Calculated properties

Calculations on F_P in zinc-blende AlP (neutral charge state, relaxed off-site F, interstitial-vacancy-like configuration) with r²SCAN yield a d(F–Al) for the 2 closest Al neighboring F or its starting site of 1.86 angstrom, a F–Al stretching force constant for the 2 nearest Al atoms among the neighbors of F and of its initial site of 4.5 eV/Å², a fluorine–aluminum separation for the 3rd to 4th closest Al atoms in the combined coordination environment of F and its starting site of 3.11 angstrom and a radial force constant for the 3rd to 4th shortest F–Al contacts (counting Al atoms neighbouring F or its unrelaxed site) of 0.3 eV/Å².
With r2SCAN on r2SCAN+rVV10 geometries, we obtain for a surface Hf atom (bonded to 6 O, and to Br of the adsorbate; 3.1 Å below the adsorbate-free surface's top heavy atom) beside intact adsorbed HfBr4 on a-HfO2 with OH coverage of 6.7 nm⁻² (at a coverage of 0.84/nm²) (remark: one small patch, and a learned potential made the glass) a Hf Bader charge (ground state) of 2.64 e and a net Bader charge of the core-ionized hafnium atom, core-hole charge included of 2.77 e.
Calculations on an O atom (bonded to 3 In; 2.99 Å from the defect) at an O vacancy holding one H (charge -1; as H on metal; the missing O was bonded to 2 In and 1 Ga; nearest metals In at 1.7 Å, In at 1.8 Å, In at 2.1 Å, In at 3.0 Å and In at 3.6 Å) in amorphous In-Ga-Zn oxide (In:Ga:Zn = 4:1:1) with HSE06 on r2SCAN geometries (remark: such values missed their lab check; a learned potential made the glass; it may ionize in a larger cell; metals trap two of the electrons, and in HSE06 such forms are almost never as stable as charge +1) yield an oxygen-17 quadrupolar coupling C_Q of 5.91 MHz.
Calculations on the reaction SiN(CH3)2* → N(CH3)2* + Si* on Mo(321) with harmonic transition-state theory on rev-vdW-DF2 (remark: this method missed its lab check on barriers) yield a log10 of the forward rate constant in s⁻¹ at 200 °C of 8.9, a log10 of the forward rate constant in s⁻¹ at 300 °C of 9.7, a log10 of the forward rate constant in s⁻¹ at 400 °C of 10.2 and a 300 °C reverse rate constant per site at unit coverages, log10(k/s⁻¹) of 1.9.
Calculations on the gas-phase reaction AlMe2(acac) → AlMe2 + acac (acac: acetylacetonato) with a collision-limit estimate on ωB97M(2)//PBE0-D3(BJ) (remark: not checked against measurements) yield a log10 of an upper bound on the high-pressure rate constant in s⁻¹ at 200 °C of -42.8, a log10 of an upper bound on the high-pressure rate constant in s⁻¹ at 300 °C of -31.7 and a log10 of an upper bound on the high-pressure rate constant in s⁻¹ at 400 °C of -23.9.
With r2SCAN+rVV10 with PBEsol's Born charges and ε∞, we obtain for rutile TiO2 with 1 Sn for Ti in 8 formula units ((110) film at -2% biaxial strain, space group C2/m, the ideal rutile cell's axes a ≤ b, single domain at 0 K and fixed strain) (remark: this method missed its lab check; undoped rutile TiO2 comes out much too soft) a mean zero-frequency dielectric permittivity ε(0) of 72.6, a static dielectric constant perpendicular to the film of 89.0, a static ε_r (E ∥ a) of 74.5, a static dielectric constant along b of 74.5 and a static k value in the c direction of 68.9.
Calculations on H_i in a-In-Ga-O (In:Ga = 3:1) (average over samples) with HISS (remark: a learned potential made the glass; not checked against measurements) yield a depth of the (+1/-1) level below the conduction band edge with each charge state at its most stable site and only the hydride counted at -1 of -0.79 eV.
With r2SCAN + spin-orbit coupling, we obtain for ZrGe2 (Cmcm, no. 63) (crystal structure from r2SCAN, cell edges c, a, b in order of increasing length) an average carrier speed at the Fermi level of 6.25 ×10⁵ m/s.
With RPBE//rev-vdW-DF2, we obtain for SiH3 adsorbed on the W(110) surface (remark: the same calculation in rev-vdW-DF2 missed its lab check) a formation energy with SiH4(g) and H2(g) as reference states of -1.83 eV.
With r²SCAN, we obtain for CaZnSn (P63mc) (r2SCAN structure) a ballistic conductance per unit area across the (0001) plane of 0.0541 ×10¹⁵ S/m², a ballistic conductance per unit area across the (10-10) plane of 0.0800 ×10¹⁵ S/m², a ballistic conductance per unit area across the (11-20) plane of 0.0810 ×10¹⁵ S/m² and a ballistic conductance per unit area across the (10-11) plane of 0.0753 ×10¹⁵ S/m².
Calculations on the reaction Hf(NMe2)4 → Hf(NMe2)3* + NMe2* (Hf(NMe2)4 = tetrakis(dimethylamido)hafnium) at a full inhibitor layer of bis(dimethylamino)dimethylsilane (bound by SiMe2(NMe2)2 → SiC6H17N2* + ½ H2; 1.9 per nm²) on clean Ru(0001) (1.57 nm² surface unit cell, gas-phase pressure of 10 Pa) with transition-state theory on r2SCAN+rVV10 (remark: not checked against measurements; from a constrained structure, not a true saddle; the final products' energy is unknown; the inhibitors move aside, over an unknown barrier; with estimated vibrations) yield a log10 of the site-normalised net rate (s⁻¹) at 150 °C, parallel reactions not considered of -27.3, a log10 of the site-normalised net rate (s⁻¹) at 250 °C, parallel reactions not considered of -23.4 and a log10 of the site-normalised net rate (s⁻¹) at 350 °C, parallel reactions not considered of -20.7.
Calculations on interstitial N in wurtzite ZnO (P63mc) (charge +1, spin 1, about Cs symmetry, nucleus: Zn with 4 O at 1.91 to 2.11 Å, 2.81 Å from the atom with the most spin) with PBEsol on HSE06 geometries yield a ⁶⁷Zn electric quadrupole coupling e²qQ/h of 44.1 MHz and a local spin population from Voronoi analysis of 0.019 electrons.
With rev-vdW-DF2, we obtain for phosphorus replacing one aluminum atom in the outermost layer of the (111) surface of Al3Sc terminated by aluminum and scandium a P z-coordinate relative to the top atoms of the clean slab (positive towards vacuum) of -0.25 angstrom, a shift of P from its lattice site of 0.26 angstrom, a closest phosphorus–scandium contact distance of 2.74 angstrom, a closest phosphorus–aluminum contact distance of 2.86 angstrom, a net Bader charge of P of -1.47 e and a max. host atom displacement of 0.15 angstrom.
Calculations on an isolated pair of neutral Na and Sc atoms (lowest electronic state found, relative to the separate atoms) with scalar-relativistic ωB97M-V (remark: not checked against measurements) yield a pair potential V(r) at r = 0.9 Å of 86.76 eV, a pair potential V(r) at r = 1 Å of 60.51 eV, a pair potential V(r) at r = 1.1 Å of 41.71 eV, a pair potential V(r) at r = 1.2 Å of 28.60 eV, a pair potential V(r) at r = 1.3 Å of 19.70 eV and a pair potential V(r) at r = 1.4 Å of 13.59 eV.
With r²SCAN, we obtain for interfacial Ru in the Rh(111)/Si3N4(0001) coincidence interface (beta polymorph of Si3N4) (solute coverage 1 atom per 1.56 nm², 25:3 coincidence cell, 30° rotation, Si3N4 strained 2% and 2%) (remark: this method missed its lab check; an idealized interface, with no sites tried inside the Si3N4; the host has moments that may be an artifact) a change in Griffith work of interfacial separation per solute atom (Rice-Wang, negative if embrittling), solute on the rhodium fracture surface of -0.10 eV and a ΔW_sep (solute on the Rh fracture surface) of -0.01 J/m².
Calculations on epsilon-NiIn (P6/mmm) with r²SCAN (remark: not checked against measurements) yield a product of bulk resistivity and electron mean free path for current along a, with constant mean free path of 32.8 ×10⁻¹⁶ Ω m², a ρ₀λ product along c (constant mean free path approximation) of 6.08 ×10⁻¹⁶ Ω m² and a product of bulk resistivity and electron mean free path, averaged over current directions, with constant mean free path of 13.3 ×10⁻¹⁶ Ω m².